First-principles data

[r2SCAN meta-GGA] Ti5NbC2N4 (P3m1), neutral C vacancy (site 1 of 2), 48-atom cell (remark: doubtful: the cells may differ in a second way, such as a distortion that only some of them made, so their differences needn't come from the stated change): maximum host-atom displacement = 0.109 Å
[HSE06 hybrid DFT] Al4NP3 (Cm): calculated largest eigenvalue gap in the neighborhood of the Fermi level = 1.272 eV, calculated energy separation between the highest filled and lowest empty states = 1.272 eV
[r2SCAN meta-GGA] CaCuAl (#139), neutral copper self-interstitial, 30-atom host supercell: density of states within about 0.4 eV of the Fermi energy = 0.338 states/eV per atom
[DFT-LDA] NpFe2Ge2(100) slab (#139), d_slab = 4.0 Å: surface energy per unit area = 1.27 J/m²